First-principles data

Q: What does PBEsol on HSE06 geometries give for $\mathrm{Ir_{Sn}}$ in rutile tin(IV) oxide (No. 136) (charge +2, spin 1/2, about D2h symmetry, nucleus: Ir with 6 O at 1.87 to 1.95 Å, part of the defect and with the most spin) (remark: transition-metal guests' couplings missed their lab check; the orbital term is left out, and may be large; the isotropic part lacks core polarization)?
A: The anisotropic ¹⁹³Ir hyperfine constant b (A∥ = a + 2b) is -17.7 MHz.

Task: estimate the PBEsol on HSE06 geometries result for Ir on Ga's site in zinc-blende GaAs (F-43m) (charge +1, spin 1/2, about C3v symmetry, nucleus: Ir with 4 As at 2.38 to 2.40 Å, part of the defect and with the most spin) (remark: transition-metal guests' couplings missed their lab check; sensitive to the k-mesh; the orbital term is left out, and may be large; the isotropic part lacks core polarization).
Answer: anisotropic ¹⁹³Ir hyperfine constant b (A∥ = a + 2b) 18.8 MHz

Q: What does HSE06 hybrid DFT give for $\mathrm{Ir_{Zr}}$ in m-zirconium(IV) oxide (charge +2, spin 3/2, about C1 symmetry, nucleus: Ir with 6 O at 1.87 to 2.01 Å, part of the defect and with the most spin) (remark: transition-metal guests' couplings missed their lab check; the orbital term is left out, and may be large; the isotropic part lacks core polarization; in a test radical the isotropic part was over 25% off the all-electron value)?
A: The anisotropic ¹⁹³Ir hyperfine constant b (A∥ = a + 2b) is 1.24 MHz.